CrRh5Zn2 (I4/mmm, tetragonal) was studied in r2SCAN meta-GGA, where its net magnetic moment equals 0.23 μB per atom.